Calculated properties

Formula  Case  Functional  Remark  Result
amorphous HfO₂ surface with an OH density of 6.7 nm⁻²  dichlorobis(cyclopentadienyl)hafnium adsorbed on a full inhibitor layer of aniline (bound by aniline + OH* → C6H6N* + H2O; 4.2 per nm²), 1.19 nm² supercell, gas pressure 10 Pa  transition-state theory on ωB97M-V//r²SCAN+rVV10  not checked against measurements; one patch of a glass that a learned potential made; with estimated vibrations  log10(equilibrium coverage) of the molecularly adsorbed species at 250 °C, as a fraction of sites and with reactions neglected -6.3
a-SiO₂ substrate with 4.1 Si-CH₃ sites per square nanometre  HfCl4 adsorbed, 1.45 nm² supercell, gas pressure 10 Pa  transition-state theory on r²SCAN+rVV10  not checked against measurements; one patch of a glass that a learned potential made; the slab may have a lower form  log10(equilibrium coverage) of the molecularly adsorbed species at 250 °C, as a fraction of sites and with reactions neglected -4.7
pristine W(110)  trimethoxy(phenyl)silane adsorbed, 1.13 nm² supercell, gas pressure 10 Pa  transition-state theory on optB88-vdW//r²SCAN+rVV10  not checked against measurements; crowded by its periodic images  log10(equilibrium coverage) of the molecularly adsorbed species at 250 °C, as a fraction of sites and with reactions neglected 0.0
native copper oxide modeled as Cu₂O(100) with 5.6 bridging OH nm⁻²  (2,4-dimethylpentadienyl)(ethylcyclopentadienyl)ruthenium adsorbed, 1.43 nm² supercell, gas pressure 10 Pa  transition-state theory on r²SCAN+rVV10  not checked against measurements; crowded by its periodic images  log10(equilibrium coverage) of the molecularly adsorbed species at 250 °C, as a fraction of sites and with reactions neglected -3.3
amorphous Al₂O₃ surface with an OH density of 7.2 nm⁻²  bis(cyclopentadienyl)dihydridomolybdenum adsorbed on a full inhibitor layer of acetic acid (bound by AcOH + OH* → C2H3O2* + H2O; 5.4 per nm²), less one molecule per cell,, 1.11 nm² supercell, gas pressure 10 Pa  transition-state theory on rev-vdW-DF2//r²SCAN+rVV10  not checked against measurements; one patch of a glass that a learned potential made; the reference layer relaxed to a lower form; the slab has a lower form; with estimated vibrations  log10(equilibrium coverage) of the molecularly adsorbed species at 250 °C, as a fraction of sites and with reactions neglected -7.5
pristine Cu(111)  bis(cyclopentadienyl)dihydridomolybdenum adsorbed, 0.88 nm² supercell, gas pressure 10 Pa  transition-state theory on optB88-vdW//r²SCAN+rVV10  not checked against measurements  log10(equilibrium coverage) of the molecularly adsorbed species at 250 °C, as a fraction of sites and with reactions neglected -1.7
pristine TiN(100)  MoOCl4 adsorbed on a full inhibitor layer of butylphosphonic acid (bound by BuPO3H2 → PC4H10O3* + ½ H2; 5.6 per nm²), less one molecule per cell,, 1.78 nm² supercell, gas pressure 10 Pa  transition-state theory on r²SCAN+rVV10  not checked against measurements; each molecule is taken to wait as the bound ion; the adsorbed precursor is ionized, so this holds only at about one per cell; with estimated vibrations  log10(equilibrium coverage) of the molecularly adsorbed species at 400 °C, as a fraction of sites and with reactions neglected 0.0
pristine Ru(0001)  (cyclopentadienyl)trimethoxohafnium adsorbed on a full inhibitor layer of (dimethylamino)trimethylsilane (bound by SiMe3(NMe2) → SiC5H14N* + ½ H2; 1.9 per nm²), 1.57 nm² supercell, gas pressure 10 Pa  transition-state theory on rev-vdW-DF2//r²SCAN+rVV10  not checked against measurements; with estimated vibrations  log10(equilibrium coverage) of the molecularly adsorbed species at 250 °C, as a fraction of sites and with reactions neglected -13.3
a-Si₃N₄ slab terminated by NH₂ (4.3 nm⁻²) and NH (4.3 nm⁻²)  RuO4 adsorbed on a full inhibitor layer of butanoic acid (bound by nPrCOOH + NH2* → C4H7O2* + NH3; 4.3 per nm²), 1.16 nm² supercell, gas pressure 10 Pa  transition-state theory on rev-vdW-DF2//r²SCAN+rVV10  not checked against measurements; one patch of a glass that a learned potential made; the slab has a lower form; with estimated vibrations  log10(equilibrium coverage) of the molecularly adsorbed species at 250 °C, as a fraction of sites and with reactions neglected -7.9
pristine Mo(110)  MoCl5 adsorbed on a full inhibitor layer of 1-hexyne (bound by BuCCH → C6H9* + ½ H2; 5.9 per nm²), less one molecule per cell,, 1.54 nm² supercell, gas pressure 10 Pa  transition-state theory on r²SCAN+rVV10  not checked against measurements; it binds more strongly between the inhibitors; the adsorbed precursor is ionized, so this holds only at about one per cell; with estimated vibrations  log10(equilibrium coverage) of the molecularly adsorbed species at 400 °C, as a fraction of sites and with reactions neglected -3.3
amorphous TiO2 with 4.1 OH per nm²  tetrakis(dimethylamido)titanium adsorbed on a full inhibitor layer of butanethiol (bound by BuSH + OH* → C4H9S* + H2O; 2.7 per nm²), 1.46 nm² cell, gas at 10 Pa  transition-state theory on optB88-vdW//r²SCAN+rVV10  not checked against measurements; one patch of a glass that a learned potential made; with estimated vibrations  log10(equilibrium coverage) of the molecularly adsorbed species at 250 °C, as a fraction of sites and with reactions neglected -5.6
amorphous MoO3 with 4.1 OH per nm² (a model of molybdenum's native oxide)  tricarbonyl(1,3-cyclohexadiene)ruthenium adsorbed, 1.46 nm² cell, gas at 10 Pa  transition-state theory on optB88-vdW//r²SCAN+rVV10  not checked against measurements; an electron probably moves on adsorption; one patch of a glass that a learned potential made  log10(equilibrium coverage) of the molecularly adsorbed species at 250 °C, as a fraction of sites and with reactions neglected -3.3